Ga$_{3}$AlP$_{3}$Sb (space group Pmm2) | r2SCAN+D3(BJ) (remark: doubtful) | hole effective mass (harmonic mean over directions): 0.236 m₀